{"compound": "Si(110) surface with all other surface sites capped by H", "system": "reaction AlCl3(g) → AlCl2* + Cl* (dissociative adsorption) at two bonded surface atoms (bare Si and bare Si), in-plane supercell area 1.25 nm²", "method": "RPBE//r2SCAN+rVV10", "remark": "r2SCAN+rVV10 missed its lab check on barriers; a higher saddle may lie on the way; the saddle covers only a later part of the step; the saddle covers only part of the step", "reverse barrier [eV]": -0.01}
{"compound": "Ge(111):H with one H per top Ge", "system": "etch step (*Ge)2GeI2 → the surface without it + GeI2(g) (GeI2 leaving; once the site has reacted with 1 HI), 1.25 nm² slab cell", "method": "RPBE//r2SCAN+rVV10", "remark": "r2SCAN+rVV10 missed its lab check on barriers; the product is barely a minimum; the saddle may be that of another motion", "reverse barrier (from the adsorbed products) [eV]": -0.01}
{"compound": "chlorine-terminated Si(001)-2×1 surface", "system": "reaction SiH4(g) + Cl* → SiH3* + HCl(g) (exchange with a surface group; the two bonds swap partners) at a surface Ge atom next to Si, in-plane supercell area 2.36 nm²", "method": "rev-vdW-DF2//r2SCAN+rVV10", "remark": "not checked against measurements; a higher saddle may lie on the way; other bonds change too; the saddle covers only a later part of the step; the saddle covers only part of the step", "reverse barrier (from the adsorbed products) [eV]": 1.00}
{"compound": "GaN(10-10), with one NH2 on each top Ga and one H on each top N", "system": "etch step *Ga + *NH2 + HF(g) + NH3(g) → *Ga-F + NH3(g) + NH3(g) (HF turning NH2 into NH3, with NH3 as the proton's relay), 0.99 nm² cell", "method": "RPBE//r2SCAN+rVV10", "remark": "not checked against measurements; a barrierless path may exist; a higher saddle may lie on the way; the saddle covers only a later part of the step; the saddle covers only part of the step", "reverse barrier (from an intermediate) [eV]": 0.09}
{"compound": "a-SiO2 with 4.1 F atoms/nm²", "system": "etch step (*O)2SiF2 + HF(g) + H2O(g) → (*O)SiF3 + *OH + H2O(g) (HF breaking the Si-O back bond, with H2O as the proton's relay; once the site has reacted with 1 HF), at the Si atom initially bonded to two F (1.56, 1.57 Å) and two O (1.60, 1.60 Å), 1.60 Å bond cleaved, 1.45 nm² surface cell", "method": "HSE06-D3(BJ)//r2SCAN+rVV10 with a ωB97M-V cluster correction", "remark": "r2SCAN+rVV10 missed its lab check on barriers; a barrierless path may exist; a higher saddle may lie on the way; one patch of a glass that a learned potential made; one site of one small amorphous model; the saddle covers only a later part of the step; the saddle covers only part of the step; the surface is metastable, as it has a lower form", "reverse barrier (from the adsorbed products) [eV]": 0.47}
{"compound": "hydroxylated wurtzite ZnO(0001) (5.6 bridging OH nm⁻²)", "system": "reaction OH* + EtSH → SEt* + H2O (surface group's replacement), in-plane supercell area 1.08 nm²", "method": "HSE06-D3(BJ)//r2SCAN+rVV10", "remark": "not checked against measurements; a higher saddle may lie on the way; the polar slab has an unscreened field; the product isn't quite the equation's; the saddle covers only a later part of the step; the saddle covers only part of the step", "reverse barrier (from the adsorbed products) [eV]": 0.01}
{"compound": "amorphous Si2N2O with 1.7 NH2, 3.4 OH and 3.4 NH per nm²", "system": "reaction NH2* + H2S → SH* + NH3 (surface group's replacement), A_cell = 1.18 nm²", "method": "RPBE//r2SCAN+rVV10", "remark": "not checked against measurements; a higher saddle may lie on the way; its edge-sharing tetrahedra may be unusually reactive; one patch of a glass that a learned potential made; the by-product is still bonded", "reverse barrier (from the adsorbed products) [eV]": 0.12}
{"compound": "Si DB backed by three Si atoms near the Si(001)/SiO2 interface, interface model 3", "system": "0.8 Å into the Si from interface 2, total charge 0, reaction: Si• + H2O → Si-OH + H", "method": "LC-ωPBE", "remark": "one path at one site in one model; the bonds that change differ from those named; the released atom ends up bonded, not free; the products have a lower arrangement; not checked against measurements", "reverse barrier [eV]": 0.95}